Computed values

rev-vdW-DF2 run on reaction P2* → 2 P* on Ru/Si-terminated CsCl-type RuSi(110) (remark: this method missed its lab check) finished: E_TS − E_IS, with the adsorbed reactant as initial state = 0.44 eV
optB88-vdW//rev-vdW-DF2 run on Si2Cl6* → SiCl2SiCl3* + Cl* on Ni/Si-terminated NiSi(111) (remark: the same calculation in rev-vdW-DF2 missed its lab check) finished: E_TS − E_IS, with the adsorbed reactant as initial state = 0.45 eV, transition-state energy referenced to the vapor-phase reactant = -0.26 eV
RPBE//rev-vdW-DF2 run on the reaction Al(C2H5)I2* → AlI2* + C2H5* on Al-terminated γ-TiAl(110) (remark: the saddle has no imaginary mode on a rigid slab) finished: E_TS − E_IS, with the adsorbed reactant as initial state = 0.33 eV, transition-state energy referenced to the vapor-phase reactant = -0.65 eV
r2SCAN+rVV10//rev-vdW-DF2 run on breakdown of Ir(CH2CHCH2)(CH2CHCH) already adsorbed on iridium (211) into Ir(CH2CHCH2)* and CH2CHCH* (remark: the same calculation in rev-vdW-DF2 missed its lab check) finished: E_TS − E_IS, with the adsorbed reactant as initial state = 0.56 eV
optB88-vdW//rev-vdW-DF2 run on NH2N(a) → NH2(a) + N(a) on the Cu(111) facet (remark: the same calculation in rev-vdW-DF2 missed its lab check) finished: E_TS − E_IS, with the adsorbed reactant as initial state = 1.23 eV
RPBE//rev-vdW-DF2 run on Rh(CH2CHCH2)3* → Rh(CH2CHCH2)2(CH2CHCH)* + H* on Rh(111) already carrying 5.7 × 10¹⁴ NH/cm², lateral cell area: 1.57 nm² (remark: the barrier may be too low, as DFT didn't follow the whole path; DFT didn't follow the whole path; the reactant is unbound in this method, so this means little) finished: E_TS − E_IS, with the adsorbed reactant as initial state = 2.15 eV
optB88-vdW//rev-vdW-DF2 run on CH2CH(a) → CH2C(a) + H(a) on the Mo(111) facet (remark: the same calculation in rev-vdW-DF2 missed its lab check) finished: E_TS − E_IS, with the adsorbed reactant as initial state = 0.42 eV
r2SCAN+rVV10//rev-vdW-DF2 run on breakdown of Ru(CH2CHCHCH2)(CO) already adsorbed on ruthenium (0001) into Ru(CH2CHCHCH2)* and CO* (remark: the same calculation in rev-vdW-DF2 missed its lab check) finished: E_TS − E_IS, with the adsorbed reactant as initial state = 0.84 eV
RPBE//rev-vdW-DF2 run on the reaction (CH3)3CN* → CH3C(CH2)(CH3)N* + H* on Si-terminated Mo5Si3(110) (remark: the barrier may be too low, as DFT didn't follow the whole path) finished: E_TS − E_IS, with the adsorbed reactant as initial state = 1.77 eV
r2SCAN+rVV10//rev-vdW-DF2 run on the reaction Cu(acac)2* → Cu(acac)* + acac* on Al-terminated θ-CuAl2(001) precovered with 21.9 Cu per nm², 1.83 nm² cell, acac: acetylacetonate (remark: the same calculation in rev-vdW-DF2 missed its lab check on clean surfaces' barriers; the surface itself rearranges; the layer rearranges into a lower form than its reference; an adsorbed state may be short-lived; it may split as it lands; the barrier may be far too high, as the path may not begin at the reactant's lowest pose; counts from the reactant's rearranged layer; the layer is metastable) finished: E_TS − E_IS, with the adsorbed reactant as initial state = 0.62 eV
RPBE//rev-vdW-DF2 run on Ni(C2H5)Cl* → Ni(C2H4)Cl* + H* on Al/Ni-terminated NiAl(110) (remark: the barrier may be too low, as DFT didn't follow the whole path) finished: E_TS − E_IS, with the adsorbed reactant as initial state = 0.52 eV
optB88-vdW//rev-vdW-DF2 run on reaction HI* → H* + I* on Mo/N-terminated β-Mo2N(001) (remark: the same calculation in rev-vdW-DF2 missed its lab check) finished: E_TS − E_IS, with the adsorbed reactant as initial state = 0.14 eV, transition-state energy referenced to the vapor-phase reactant = -0.68 eV
optB88-vdW//rev-vdW-DF2 run on SiHCl3(ads) → SiCl3(ads) + H(ads) on CoSi2(111) (Si termination, Cl precoverage 9.0 nm⁻²), lateral cell area: 1.12 nm² (remark: the same calculation in rev-vdW-DF2 missed its lab check on clean surfaces' barriers; the surface itself rearranges; the barrier may be too high, as the path starts above the reactants' lowest state; the layer rearranges into a higher form than its reference, and a lower one may exist; may include a further rebuilding of the surface) finished: E_TS − E_IS, with the adsorbed reactant as initial state = 2.73 eV
optB88-vdW//rev-vdW-DF2 run on CN(ads) → C(ads) + N(ads) over Si-terminated Mo3Si (110) (remark: the same calculation in rev-vdW-DF2 missed its lab check; the barrier may be too low, as DFT didn't follow the whole path) finished: E_TS − E_IS, with the adsorbed reactant as initial state = 1.08 eV
r2SCAN+rVV10//rev-vdW-DF2 run on CH2NCH* → CH2N* + CH* on Si-terminated tetragonal MoSi2(112) (remark: the same calculation in rev-vdW-DF2 missed its lab check; the surface itself rearranges) finished: E_TS − E_IS, with the adsorbed reactant as initial state = 1.47 eV
r2SCAN+rVV10//rev-vdW-DF2 run on SiICH3* → SiCH3* + I* on the Si-terminated C54-TiSi2(111) surface (remark: the same calculation in rev-vdW-DF2 missed its lab check) finished: E_TS − E_IS, with the adsorbed reactant as initial state = 0.38 eV